crystal & functional & minimum bond length from adsorbed-species carbon to surface nickel [angstrom] & minimum bond length from adsorbed-species carbon to surface aluminum [angstrom] & C–C bond distance in the adsorbate [angstrom] & internal C-H bond length of the adsorbate [angstrom] \\
\hline
adsorbed CH$_2$C on Al/Ni-terminated NiAl(110) & rev-vdW-DF2 & 1.90 & 2.19 & 1.41 & 1.10 \\